Simulation summary

At the r²SCAN+U level, monoclinic Mg2Ni9O13 (space group No. 12) shows a Ni–O nearest-neighbor distance of 1.90 angstrom and a Mg–O nearest-neighbor distance of 2.03 angstrom.

According to r2SCAN meta-GGA, monoclinic Cr2TiS4 (space group No. 12) has a Cr–S nearest-neighbor distance of 2.37 angstrom and a Ti–S nearest-neighbor distance of 2.47 angstrom.

At the r2SCAN meta-GGA level, SrNi2P4 (space group Fddd) shows a Ni–P nearest-neighbor distance of 2.19 angstrom and a Sr–P nearest-neighbor distance of 3.12 angstrom.

At the r²SCAN+rVV10 level, triclinic CaBi2F12 (space group No. 2) shows a Bi–F nearest-neighbor distance of 1.96 angstrom and a Ca–F nearest-neighbor distance of 2.25 angstrom.

According to r²SCAN+rVV10, BaAl2Te2Se2 (space group Cccm) has an Al–Se nearest-neighbor distance of 2.40 angstrom, an Al–Te nearest-neighbor distance of 2.60 angstrom and a Ba–Te nearest-neighbor distance of 3.49 angstrom.

At the r2SCAN meta-GGA level, tetragonal BaPd2P2 (space group No. 123) shows a P–P nearest-neighbor distance of 2.37 angstrom, a Pd–P nearest-neighbor distance of 2.44 angstrom and a Ba–P nearest-neighbor distance of 3.46 angstrom.

At the r2SCAN meta-GGA level, rhombohedral AgBiIn4S8 (space group No. 160) shows an In–S nearest-neighbor distance of 2.50 angstrom, an Ag–S nearest-neighbor distance of 2.51 angstrom and a Bi–S nearest-neighbor distance of 2.70 angstrom.

According to r2SCAN meta-GGA, monoclinic In2F3 (space group No. 12) has an In–F nearest-neighbor distance of 2.17 angstrom.

At the r2SCAN meta-GGA level, monoclinic SrCaLaSbO6 (space group No. 7) shows a Sb–O nearest-neighbor distance of 1.99 angstrom, a Ca–O nearest-neighbor distance of 2.28 angstrom, a La–O nearest-neighbor distance of 2.41 angstrom and a Sr–O nearest-neighbor distance of 2.49 angstrom.

According to r²SCAN+rVV10, hexagonal BaO (space group No. 194) has a Ba–O nearest-neighbor distance of 2.61 angstrom.

At the r²SCAN+rVV10 level, orthorhombic In4Se3 (space group No. 58) shows an In–Se nearest-neighbor distance of 2.64 angstrom and an In–In nearest-neighbor distance of 2.77 angstrom.

At the r2SCAN meta-GGA level, tetragonal La2Cu2O5 (space group No. 84) shows a Cu–O nearest-neighbor distance of 1.97 angstrom and a La–O nearest-neighbor distance of 2.37 angstrom.

According to r²SCAN+rVV10, orthorhombic InSbSe3 (space group No. 36) has a Sb–Se nearest-neighbor distance of 2.68 angstrom and an In–Se nearest-neighbor distance of 2.71 angstrom.

At the r²SCAN+U level, cubic Ba2FeUO6 (space group No. 225) shows a Fe–O nearest-neighbor distance of 2.04 angstrom, a U–O nearest-neighbor distance of 2.15 angstrom and a Ba–O nearest-neighbor distance of 2.96 angstrom.

According to r²SCAN+rVV10, rhombohedral ZnInAsSe (space group No. 160) has a Zn–As nearest-neighbor distance of 2.42 angstrom, a Zn–Se nearest-neighbor distance of 2.53 angstrom and an In–As nearest-neighbor distance of 2.57 angstrom.

According to r2SCAN meta-GGA, triclinic Mg4ZrN4 (space group No. 2) has a Mg–N nearest-neighbor distance of 2.03 angstrom and a Zr–N nearest-neighbor distance of 2.05 angstrom.